Computed values

compound, space group, case, theory, remark, E_surf [J/m²], experimental value
LiBiI4, Imma, "(110) surface, 12.5 Å film", SCAN, doubtful: it includes the strain energy of another functional's geometry, 0.13, -
orthorhombic WRuO₅, Amm2, "(010) face, 5.9 Å film", LDA, doubtful: it includes the strain energy of another functional's geometry, 1.29, -
orthorhombic NbScSi₂, Pmc2₁, "(010) face, 5.2 Å film", PBE, -, 1.92, -
tetragonal B₂Te₅, I4/m, "(100) face, 11.5 Å film", r2SCAN, -, 0.23, -
Ag5In3, P-3m1, "(11-20) surface, 6.2 Å film", PBE, -, 0.50, -
stishovite (SiO₂), -, "(110) face, 5.9 Å film", LDA, doubtful: it includes the strain energy of another functional's geometry, 1.32, SiO2 (phase not stated): mean surface energy 0.307 J/m² (silica)
cubic AuPt₃, Pm3̄m, "(111) face, 9.3 Å film", EAM (force field), -, 1.69, -
NiCu3, R-3m, "(11-20) surface, 3.7 Å film", EAM (force field), -, 2.51, -